[PBE] GaAlB2N4 in Cm, No. 8, (010) surface, 4.2 Å slab: theoretical direct gap Eg,dir = 1.520 eV
[PBEsol] Cs5RbCl6 (cesium rubidium chloride) in P-3m1, No. 164, (10-10) surface, 4.2 Å slab: theoretical direct gap Eg,dir = 3.671 eV